compound  space group  case  measured  theory  result
GeAsH  R3m  -  -  PBEsol  energy of formation 0.1 eV per atom
Ca₂SbI  R3̄m, No. 166  -  -  DD-RSH-CAM with spin-orbit coupling  calculated excess of the least direct gap over the band gap by DD-RSH-CAM 0.38 eV
T2-Al₂MgC₂  P3̄m1, No. 164  -  -  r²SCAN, averaged at 300 K  mean hole mass 0.64 mₑ
Mo₂In₃Li₃O₁₂  R3, No. 146  -  -  r2SCAN  volume 11 Å³ per atom
TiThBr₈  I4̄, No. 82  -  -  HSE06  calculated band gap 2.6 eV
Al₂LaSi₂  P3̄m1, No. 164  -  -  PBEsol, Reuss's bound at 300 K  Reuss bulk modulus at 300 K by PBEsol 75 GPa
Sc4Se5  I4/m  -  -  r2SCAN  energy of formation -1.9 eV per atom
InTlPt₃Se₂  R3̄m, No. 166  -  -  PBE  energy of formation -0.3 eV per atom
U₂Rb₂O₇  C2/m, No. 12  -  U2Rb2O7 (phase not stated): formation enthalpy -3232 kJ/mol (298.15 K, solution calorimetry)  r2SCAN  energy of formation -3.0 eV per atom
LiAu3  Pm-3m  -  -  PBEsol  phonon-limited resistivity at 300 K along the best direction 7.75 μΩ cm; ratio of the highest to the lowest resistivity by direction 1.00; phonon-limited resistivity at 77 K by Ziman's formula 1.56 μΩ cm; rise of the phonon-limited resistivity with temperature at 300 K 0.35 % per K; Drude lifetime of the electrons at 300 K 16.8 fs; plasma energy in PBEsol 6.14 eV
TlSe-type InTlTe₂  -  -  -  r²SCAN+rVV10  net moment 0.0 μB per atom
CsMo3S3  P63/m  wavelength: 633, thickness: 10  -  PBE  least plasma energy over polarisations 0.00 eV; width of the clear window above the lowest plasmon 1.14 eV; reflectance at 633 nm 34 %; plasmonic quality −ε1/ε2 at 633 nm 0.00; lightness L* 69; redness a* -5